Simulation summary

With transition-state theory on HSE06-D3(BJ)//r2SCAN+rVV10 (no better than guessing on published processes), we obtain for the initial uptake of RuO4 with no inhibitor on Ge(100)-(2×1):H with one H per dimer atom versus amorphous SiO₂ with 4.1 OH nm⁻² (10 Pa precursor partial pressure) (remark: r2SCAN+rVV10 missed its lab check on sticking probabilities; first steps on ideal surfaces, not a film's selectivity; one patch of a glass that a learned potential made; the limits are for a further step that takes 1 s or no time; the slab has a lower form; this approach missed its lab check on selectivity) a lower limit of log10 of the uptake rate on H-terminated Ge over that on SiO2 (150 °C) of 13.3, a lower limit of log10 of the uptake rate on H-terminated Ge over that on SiO2 (250 °C) of 11.6, a lower limit of log10 of the uptake rate on H-terminated Ge over that on SiO2 (350 °C) of 10.3, a upper limit of log10 of the uptake rate on H-terminated Ge over that on SiO2 (150 °C) of 25.0, a upper limit of log10 of the uptake rate on H-terminated Ge over that on SiO2 (250 °C) of 23.3 and a upper limit of log10 of the uptake rate on H-terminated Ge over that on SiO2 (350 °C) of 22.0.